Within HSE06-D3(BJ)//r²SCAN+rVV10, the reaction SiH4(g) → SiH3* + H* (dissociative adsorption) at the two atoms of one dimer (bare Si and bare Si) on otherwise Cl-terminated Si(001)-(2×1) (2.36 nm² cell) (remark: not checked against measurements) is found to have an adsorption energy before reaction (negative if bound) of -0.68 eV and a reaction energy (from the separated reactants to the product) of -2.50 eV.
The reaction Ru(tmm)(CO)3 → Ru(tmm)(CO)2* + CO (Ru(tmm)(CO)3 = tricarbonyl(trimethylenemethane)ruthenium) at a full inhibitor layer of acetic acid (bound by AcOH + OH* → C2H3O2* + H2O; 3.4 per nm²), less one molecule per cell, on amorphous SiO2 with 4.1 OH per nm² (1.45 nm² cell) was studied in rev-vdW-DF2//r²SCAN+rVV10 (remark: not checked against measurements; one patch of a glass that a learned potential made; the slab has a lower form), where its transition-state energy (relative to the separated reactants) equals 1.29 eV, its activation barrier (from the adsorbed state) equals 1.82 eV, its shift of the transition-state energy by the inhibitor (inhibited less uninhibited surface, each at its best site) equals 0.21 eV, its reaction energy (from the separated reactants to the adsorbed products) equals 1.16 eV and its reaction energy (from the separated reactants to the separated products) equals 1.40 eV.
Within RPBE//r²SCAN+rVV10, initially clean Ir(111) after adsorption of 7.9 N atoms per nm² (0.76 nm² cell) (remark: r2SCAN+rVV10 missed its lab check on level shifts) is found to have a work function of 5.92 eV and a change in work function from the unmodified surface of 0.56 eV.
Within binary-encounter-Bethe (BEB) theory on Hartree-Fock orbitals with an ωB97M-V threshold, gaseous Sn(OtBu)2 (name: bis(tert-butoxo)tin) (remark: not checked against measurements) is found to have an electron-impact ionization rate coefficient (Maxwellian electrons, kT = 2 eV) of 5.3e-16 m³/s, an electron-impact ionization rate coefficient (Maxwellian electrons, kT = 3 eV) of 4.5e-15 m³/s, an electron-impact ionization rate coefficient (Maxwellian electrons, kT = 5 eV) of 3.1e-14 m³/s and an electron-impact ionization rate coefficient (Maxwellian electrons, kT = 10 eV) of 1.8e-13 m³/s.
Within r²SCAN+rVV10, a full inhibitor layer of pinacolborane (bound by HBpin → BC6H12O2* + ½ H2) on pristine Cu(111) (1.48 nm² cell, 2.7 molecules per nm²) is found to have a diameter of the widest opening once the most weakly held molecule is removed of 4.0 Å, a fraction of the surface covered by the molecules' van der Waals spheres of 0.96, a diameter of the widest opening of 1.1 Å and a mean height of the molecules' top atoms above the surface of 6.0 Å.
Within ωB97M-V without VV10//ωB97X-D3(BJ), gaseous ZrCl(NMe2)2 (name: chlorobis(dimethylamido)zirconium) is found to have a dipole moment of 3.31 D.
Within r²SCAN+rVV10, a surface O atom (bonded to 3 Mo, and to Si of the adsorbate; 0.3 Å above the adsorbate-free surface's top heavy atom) beside reacted SiMe3(OEt) (split into C3H9Si (on O) and C2H5O (on Mo)) on 0.5 ML O(3-fold hollow)/Mo(110)-(2×1) (coverage 0.89 per nm²) (remark: other products may be lower) is found to have a shortest bond length O-Mo of 2.14 Å, a longest bond length O-Mo of 2.25 Å and a bond length O-Si (to the adsorbate) of 1.71 Å.
Within rev-vdW-DF2, solid Cu2(C6H10)2(C2O4) (C6H10 has SMILES CCC#CCC, C2O4 has SMILES O=C([O-])C(=O)[O-]) (molecular crystal, space group P21/c, 2 formula units per primitive cell) (remark: this method missed its lab check on differences between like compounds) is found to have a change in zero-point energy on sublimation of -4.7 kJ/mol.
A Zn antisite on the In site in IGZO (space group P2/m) (with its cations ordered, in its lowest form at each charge) was studied in HSE06 hybrid DFT (remark: the supercell may bias an open shell's anisotropy; it may have changed its form; not checked against measurements), where its change in formation energy at +2% biaxial strain in the (001) plane (charge +1, Fermi level at the valence band top) equals 135 meV.
Within PBE0-D3(BJ)//ωB97X-D3(BJ), gaseous WH2Cl⁻ (quintet, anion of: chlorodihydridotungsten) is found to have an electronic energy of the triplet relative to the quintet of 0.66 eV.
gaseous IrCl(CO)2⁻ (doublet, anion of: dicarbonylchloroiridium) was studied in ωB97X-D3(BJ), where its Ir-Cl distance equals 2.364 Å, its Ir-C distance (center to ligand) equals 1.830 Å, its C-Ir-C angle equals 95 degrees, its smallest C-Ir-Cl angle equals 121 degrees and its largest C-Ir-Cl angle equals 144 degrees.
Bis(ethylbenzene)molybdenum adsorbed on a full inhibitor layer of aniline (bound by aniline → C6H6N* + ½ H2; 2.0 per nm²) on pristine W(110) (1.48 nm² cell) was studied in optB88-vdW//r²SCAN+rVV10 (remark: not checked against measurements; a structure isn't fully relaxed), where its molecular adsorption energy (negative if bound) equals -1.30 eV.